Computed values

free film of α-PbO2-type (Pbcn) GeO2, chemical potential of water -1.0 eV, referenced to the energy of a free H2O molecule at 0 K, from bulk and surface energies alone / r2SCAN+rVV10 (remark: this method missed its lab check; rough under about 2 nm) / thickness below which it is more stable than the rutile (P42/mnm) phase (at that phase's density): 0.68 nm